Crystal & Symmetry & System & Method & Remark & Result \\
\hline
the reaction CH3C(CH)NCHC* → CH3C(CH)N* + CHC* on Si-terminated CoSi2(111) & - & - & optB88-vdW//rev-vdW-DF2 & not checked against measurements & surface reaction energy ΔE, each adsorbate in its own cell 0.22 eV \\
amorphous Al2Sc & - & melt-quenched & LDA on PBEsol geometries & a learned potential made the glass & DOS at the Fermi level 0.67 states/(eV atom); energy above the Fd-3m crystal 0.206 eV/atom \\
amorphous In-Zn-O with In:Zn = 1:5 & - & O atom (neighbours Zn at 1.95 Å (which has 4 O), Zn at 2.01 Å (4 O), Zn at 2.01 Å (4 O), In at 2.19 Å (5 O)), pristine structure from quench run 2 & LAK ΔSCF on r2SCAN geometries & not checked against measurements; a learned potential made the glass & O 1s core-level shift (CLS) from the mean O binding energy in the pristine film 0.07 eV \\
VSi$_2$ & P6$_2$22 & (11$\bar{2}$1) surface, outer planes as cut: VSi2/VSi2/VSi/Si at depths of 0.0/0.4/0.7/0.8 Å & optB88-vdW//rev-vdW-DF2 & not checked against measurements & surface formation energy 1.96 J/m^2 \\
surface obtained from bare rutile TiO$_2$(110) by removing 3.5 O per nm² and incorporating 2 Cl for every O lost & - & reaction O(surface) + Cl2(g) → 2 Cl(surface) + 1/2 O2(g), 1.15 nm² supercell & r2SCAN+rVV10 & not checked against measurements; sensitive to the slab's thickness & mean energy change of the reaction on going from zero to this coverage -0.41 eV \\
β-Si$_3$N$_4$ & - & $\mathrm{Si_{N}}$–$\mathrm{O_{i}}$, charge 0, spin 1/2, on the N site with 3 Si at a mean 1.74 Å, about C1 symmetry, nucleus: N with 3 Si at 1.69 to 1.75 Å, 2.9 Å from the atom with the most spin & r2SCAN on HSE06 geometries & this charge is never the stable one; in a test radical the isotropic part was over 25% off the all-electron value & isotropic ¹⁴N hfcc 11.3 MHz; ¹⁴N anisotropic hyperfine constant b (A∥ = a + 2b) 2.32 MHz \\
short-circuited TiB$_2$(0001)/Pca2_1-Hf$_{0.5}$Zr$_{0.5}$O$_2$(001)/TiB$_2$(0001) heterostructure with each electrode terminated by its B plane & - & film thickness 8 cation planes, chemically ordered alloy, AlB$_2$-structured TiB$_2$ strained in-plane to match the film, atomically sharp interfaces, single-domain state, P measured from cubic fluorite & PBEsol with a finer k-mesh on r2SCAN+rVV10 geometries & the same calculation in r2SCAN+rVV10 missed its lab check; includes any change in the interface's bonding & change in electron Schottky barrier height on polarization reversal (P away from minus toward the electrode) -0.60 eV \\
wurtzite ZnO & P63mc & vacancy of Zn next to interstitial H, charge -1, Cs symmetry, local vibrational mode: the 4th highest of 5 found about its light atoms, mostly of atoms other than the defect's H, in a phonon gap & r2SCAN meta-GGA & further local modes may be missing & fractional contribution to the kinetic energy of the mode from one oxygen atom located 0.98 Å from the defect hydrogen 0.50; fraction of the mode's kinetic energy localized on the defect's H atom 0.03; kinetic energy fraction of the mode localized on a Zn atom near the defect 0.02 \\